Calculated properties

Q: What does DFT (LDA) give for Pd7Al3 (space group C2/m) (remark: doubtful: it includes the strain energy of another functional's geometry)?
A: The energy of formation is -0.78 eV per atom.

Q: What does DFT (r2SCAN) give for the Fe-Co-Ru-Ni compound FeCo3Ru4Ni6 (space group Pm)?
A: The net moment is 0.97 μB per atom.

Q: What does DFT (r2SCAN) give for hafnium chromium nitride (HfCr3N2) (space group P4mm) (remark: doubtful)?
A: The transverse speed of sound in a polycrystal is 4.092 km/s and the elastic Debye temperature is 590.7 K.

Task: estimate the HSE06+D3 result for As2S2Se (space group R-3m).
Answer: calculated band gap 1.26 eV
In experiments on As2S2Se (amorphous), the optical gap is 2.1 eV.

Q: What does WC give for gold germanide (Au2Ge) (space group Fm-3m)?
A: The density of states within about 0.2 eV of the Fermi level is 0.406 states/eV per atom and the mean Fermi velocity is 9.909 10⁵ m/s.

Q: What does HSE06+D3 give for Ga3AlTeSe3 (space group P3m1) (at 4 gigapascals)?
A: The lattice constant a is 3.754 Å, the lattice constant c is 31.06 Å, the density is 5.264 g/cm³, the mean distance to the nearest neighbour is 2.450 Å, the shortest distance from Al to its first shell of neighbours is 2.430 Å and the longest distance from Al to its first shell of neighbours is 2.569 Å.

Task: estimate the hybrid DFT (HSE06) result for cobalt aluminum silicide (Co2Al2Si) (space group P-3m1).
Answer: energy of formation -0.33 eV per atom

Q: What does DFT-PBEsol give for hafnium zirconium tin arsenide (HfZrSn2As2) (space group Ima2)?
A: The density of states within about 0.4 eV of the Fermi level is 0.432 states/eV per atom and the energy relative to the P4mm order is -0.702 meV/atom.

Q: What does DFT (r2SCAN) give for ruthenium germanide (Ru3Ge4) (space group C2/m)?
A: The density is 8.624 g/cm³, the mean distance to the nearest neighbour is 2.478 Å, the lattice constant a is 11.86 Å, the lattice constant b is 3.944 Å, the lattice constant c is 5.045 Å and the β of the conventional cell is 104.3 °.

Task: estimate the hybrid DFT (HSE06) result for the Fe-Co-Ni compound FeCo2Ni (space group I-4m2) (+1.6% biaxial strain parallel to (001), zero out-of-plane strain).
Answer: density of states within about 0.2 eV of the Fermi level 0.306 states/eV per atom, spin polarisation near the Fermi level -33.94 % and largest spin moment on one atom 3.289 μB

Q: What does vdW-DF-cx give for zirconium silicide (ZrSi2) (space group Cmcm) (biaxially strained by -1% in the (010) plane)?
A: The density of states within about 0.2 eV of the Fermi level is 0.255 states/eV per atom.

Q: What does HSE06+D3 give for CS2 (space group P42/mnm) (remark: doubtful)?
A: The hole mass (harmonic mean over directions) is 1.132 m_e.